Calculated properties

With DFT-r2SCAN, we obtain for a pair of substitutional Cl and S atoms on the Cu sublattice of Cu (Fm-3m) (108-site supercell, pair separation 3.39 Å, lattice-site separation 3.57 Å, 4 common host neighbors) an excess relaxation volume of the pair over the two separated defects combined of 0.0 Å^3, a largest shift in position of any host atom of 0.13 Å, a net Bader charge of chlorine of -0.62 e, a nearest Cl–Cu separation of 2.56 Å, an off-center displacement of Cl of 0.12 Å and a net Bader charge of sulfur of -0.78 e.
With DFT-r2SCAN, we obtain for the Mn-N pair (Mn on Al's site and interstitial N) in Al (Fm-3m) (108-site supercell, 1.93 Å apart, sharing no host neighbours, N beside 3 Al) an excess relaxation volume of the pair over the two separated defects combined of 1.7 Å^3, a largest shift in position of any host atom of 0.13 Å, a net Bader charge of manganese of -0.04 e, a nearest Mn–Al separation of 2.69 Å, an off-center displacement of Mn of 0.16 Å and a net Bader charge of nitrogen of -2.22 e.